* LiLa2O2(AsO4) in C2: r2SCAN formation energy from the elements -2.81 eV/atom
* La2PtN2 in I4/mmm: r2SCAN formation energy from the elements -1.44 eV/atom
* BiCs3Te4 in Cmc21: PBE formation energy from the elements -0.64 eV/atom
* Cu4GdSc in Pmma: PBE formation energy from the elements -0.24 eV/atom
* Au2MnGa in I4/mmm: r2SCAN formation energy from the elements -0.22 eV/atom
* CCaO3 in R32: r2SCAN formation energy from the elements -2.41 eV/atom [lab value: CCaO3 (calcite, R-3c): formation enthalpy -1206.9 kJ/mol (298 K)]
* Au4MgRb2Te4 in C222: r²SCAN+rVV10 formation energy from the elements -0.56 eV/atom
* CaCl6Cs2Sn in Fm-3m: r²SCAN+rVV10 formation energy from the elements -2.18 eV/atom